DFT results

Compound & System & Method & Remark & O 1s BE shift (initial state only) vs. mean O BE of the defect-free film [eV] & Initial-state oxygen 1s core-electron binding energy minus that of the same atom without the defect [eV] \\
\hline
amorphous mixed oxide of indium, gallium and zinc in the atomic proportions 1:3:6 & O atom (bonded to 1 In and 3 Zn; 3.41 Å from the defect) at interstitial H (charge +1; as a hydroxyl; nearest metals Zn at 2.4 Å, Zn at 2.4 Å, Zn at 2.5 Å, In at 2.8 Å and Ga at 2.8 Å) & r2SCAN & not checked against measurements; a learned potential made the glass; includes a lasting rearrangement of the glass; without the cell's charged background, about 0.2 eV higher per unit of positive charge; with the core hole its sign may differ & -0.24 & 0.00 \\